Computed values

| crystal | symmetry | system | functional | remark | ionization potential [eV] |
|---|---|---|---|---|---|
| ordered W₀.₅Mo₀.₅Se₀.₅STe₀.₅ | - | two-dimensional crystal | PBEsol | doubtful | 6.0 |
| (001) ordered Ge₀.₅Si₀.₅O₂ surface | C2 | 19.0-Å-thick slab | PBE | - | 8.1 |
| PbCrO4 | P21/c | (001) surface, 6.9 Å film | AM05 | doubtful | 7.2 |
| Sn₅ZnO₆ | Pmm2 | two-dimensional crystal, 1-layer | vdW-DF | doubtful | 5.0 |
| (112̄0) ordered Ga₀.₅Al₀.₅As₀.₅Sb₀.₅ surface | R3m | 6.3-Å-thick slab | HSE06 | - | 5.3 |
| (112̄0) beta-TeO₃ surface | - | 10.1-Å-thick slab | PBE | - | 8.6 |
| In3PSb2 | Imm2 | (010) surface, 13.4 Å film | PBEsol | - | 4.6 |
| TiGeO4 | Cmmm | (010) surface, 16.1 Å film | r2SCAN | - | 7.9 |
| (112̄0) GaAl₂P₃ surface | P3m1 | 5.8-Å-thick slab | PBEsol | - | 5.6 |
| Sn₂GeSe₆ | - | two-dimensional crystal | r2SCAN | - | 6.2 |
| (112̄0) Ga₂AlPAs₂ surface | P3m1 | 6.0-Å-thick slab | PBEsol | - | 5.3 |
| (112̄0) AgCuAl₂O₄ surface | P6̄m2 | 7.3-Å-thick slab | vdW-DF-cx | - | 4.8 |